Simulation summary

Ti2HfP4 (Immm, no. 71) by DFT-r2SCAN (remark: without LO-TO splitting) → highest Γ-point phonon frequency 392 cm-1
Au4CuIn (F-43m) by DFT-r2SCAN (remark: without LO-TO splitting) → highest Γ-point phonon frequency 233 cm-1
ScCsTe2 (Ama2, no. 40) by DFT-PBEsol (remark: without LO-TO splitting) → highest Γ-point phonon frequency 315 cm-1
BiHf (P213, no. 198) by DFT-PBEsol (remark: without LO-TO splitting) → highest Γ-point phonon frequency 158 cm-1